Calculated properties

Q: What does r²SCAN give for PbMg5S2Se4 (space group Cm, no. 8)?
A: The average nearest-neighbor distance around S (CN = 3) is 2.446 Å.

Q: What does PBEsol give for In4Se3S (space group P2_1, no. 4)?
A: The average nearest-neighbor distance around S (CN = 3) is 2.564 Å and the average nearest-neighbor distance around Se (CN = 3) is 2.679 Å.

Q: What does PBE+D3(BJ) give for Bi2S2Se (space group P2/m)?
A: The average nearest-neighbor distance around S (CN = 3) is 2.848 Å.

Q: What does PBE give for HfZrS3O (space group Amm2)?
A: The average nearest-neighbor distance around S (CN = 3) is 2.551 Å.

Task: estimate the PBE+D3(BJ) result for TaNbWS6 (space group Cm, no. 8).
Answer: average nearest-neighbor distance around S (CN = 3) 2.447 Å

Q: What does rev-vdW-DF2 give for PbZrSeS2 (space group Pm, no. 6)?
A: The average nearest-neighbor distance around S (CN = 3) is 2.604 Å and the average nearest-neighbor distance around Se (CN = 3) is 2.757 Å.

Q: What does PBE give for Pt3ZnS5O (space group Amm2)?
A: The average nearest-neighbor distance around S (CN = 3) is 2.408 Å.

Task: estimate the PBEsol result for SbSI (space group P21/m).
Answer: average nearest-neighbor distance around S (CN = 3) 2.624 Å

Q: What does r²SCAN give for HfZr3Se7S (space group C2, no. 5)?
A: The average nearest-neighbor distance around S (CN = 3) is 2.528 Å and the average nearest-neighbor distance around Se (CN = 3) is 2.670 Å.

Q: What does PBE+D3(BJ) give for Bi4Se3SCl4 (space group Pm)?
A: The average nearest-neighbor distance around S (CN = 3) is 2.700 Å and the average nearest-neighbor distance around Se (CN = 3) is 2.808 Å.

Task: estimate the PBE+D3(BJ) result for Bi2Se2S (space group P2/m, no. 10).
Answer: average nearest-neighbor distance around S (CN = 3) 2.745 Å and average nearest-neighbor distance around Se (CN = 3) 2.959 Å

Q: What does PBEsol give for Ga2TeSSe (space group Cc, no. 9)?
A: The average nearest-neighbor distance around S (CN = 3) is 2.376 Å and the average nearest-neighbor distance around Te (CN = 3) is 2.637 Å.